Crystal & Symmetry & System & Method & Result \\
\hline
W2GaP & P4mm, No. 99 & - & SOGGA11 & wavenumber of the lowest-lying optical phonon at the Brillouin zone centre (negative if imaginary) 106.4 cm⁻¹ \\
Lu2BiSbO6 & R3 & - & r2SCAN meta-GGA & wavenumber of the lowest-lying optical phonon at the Brillouin zone centre (negative if imaginary) 44.91 cm⁻¹; mean electronic dielectric constant ε_∞ 4.058; isotropically averaged refractive index n(λ → ∞) 2.014; birefringence (n_e − n_o) -0.052 \\
Zr3S2Se2Te2 & P3m1, No. 156 & - & r²SCAN+rVV10 & wavenumber of the lowest-lying optical phonon at the Brillouin zone centre (negative if imaginary) 19.19 cm⁻¹ \\
Ti2AgCu & P4mm, No. 99 & - & r2SCAN meta-GGA & wavenumber of the lowest-lying optical phonon at the Brillouin zone centre (negative if imaginary) 150.2 cm⁻¹ \\
Ir2Zn3 & R-3m, No. 166 & - & PET-MAD-S 1.6 (machine-learned potential) & wavenumber of the lowest-lying optical phonon at the Brillouin zone centre (negative if imaginary) 76.93 cm⁻¹ \\
Mg2Cd3S5 & R-3m & -2% biaxial strain in the (10-10) plane & r2SCAN meta-GGA & wavenumber of the lowest-lying optical phonon at the Brillouin zone centre (negative if imaginary) 55.24 cm⁻¹; mean electronic dielectric constant ε_∞ 6.425; isotropically averaged refractive index n(λ → ∞) 2.535 \\
Pt5Pb & Cmmm, No. 65 & - & r2SCAN meta-GGA & wavenumber of the lowest-lying optical phonon at the Brillouin zone centre (negative if imaginary) 52.69 cm⁻¹ \\
rhombohedral Sb2Te3 & R-3m & +2.4% shear strain between [1-100] and [11-20] & r²SCAN+D3(BJ) & wavenumber of the lowest-lying optical phonon at the Brillouin zone centre (negative if imaginary) 46.87 cm⁻¹ \\
Ti6GaAs2 & P-62m, No. 189 & - & DFT (PBEsol) & wavenumber of the lowest-lying optical phonon at the Brillouin zone centre (negative if imaginary) 117.7 cm⁻¹ \\
V6Pd2CuAu & Amm2, No. 38 & - & DFT (PBEsol) & wavenumber of the lowest-lying optical phonon at the Brillouin zone centre (negative if imaginary) 77.34 cm⁻¹ \\
AgAuS & P21/m, No. 11 & ε_biax = +2% in the (100) plane & rVV10 & wavenumber of the lowest-lying optical phonon at the Brillouin zone centre (negative if imaginary) 13.55 cm⁻¹ \\
Zr2WIn & P4/mmm, No. 123 & - & HSE06 hybrid DFT & wavenumber of the lowest-lying optical phonon at the Brillouin zone centre (negative if imaginary) 117.1 cm⁻¹ \\
ordered Zn0.25Hg0.75Te & Amm2, No. 38 & - & PET-MAD-S 1.6 (machine-learned potential) & wavenumber of the lowest-lying optical phonon at the Brillouin zone centre (negative if imaginary) 18.26 cm⁻¹ \\
Mg3Zn3SnO8 & C2/m, No. 12 & - & DFT (PBEsol) & wavenumber of the lowest-lying optical phonon at the Brillouin zone centre (negative if imaginary) 74.89 cm⁻¹; mean electronic dielectric constant ε_∞ 4.113; isotropically averaged refractive index n(λ → ∞) 2.028 \\
CuScSe2 & P3m1, No. 156 & - & HSE06 hybrid DFT & wavenumber of the lowest-lying optical phonon at the Brillouin zone centre (negative if imaginary) 78.10 cm⁻¹ \\
YCu3Ge & P4mm & - & PET-MAD-S 1.6 (machine-learned potential) & wavenumber of the lowest-lying optical phonon at the Brillouin zone centre (negative if imaginary) 82.46 cm⁻¹ \\